Computed values

| crystal | space group | theory | result |
|---|---|---|---|
| CrIrNi | P21/m, No. 11 | r2SCAN | states at Fermi level with spin-orbit coupling 0.69 per eV per atom; cohesive energy with spin-orbit coupling 4.91 eV/atom |
| F8MgSb2 | C2/m, No. 12 | r²SCAN + spin-orbit coupling | valence spin splitting 0.00 meV; valence spin splitting coefficient α 0.00 eV Å; conduction spin splitting 0.00 meV; conduction spin splitting coefficient α 0.00 eV Å |
| Al8Au4BaSi | P4mm, No. 99 | r2SCAN | states at the Fermi level per eV per atom of its element (Ba 5d) 0.42; states at the Fermi level per eV per atom of its element (Au 5d) 0.051; states at the Fermi level per eV per atom of its element (Al 3p) 0.24; states at the Fermi level per eV per atom of its element (Si 3p) 0.25 |
| Au6GaSb2 | C2/m | r2SCAN | reflectance (450 nm) 66 %; reflectance (550 nm) 70 %; reflectance (633 nm) 72 %; reflectance (650 nm) 72 % |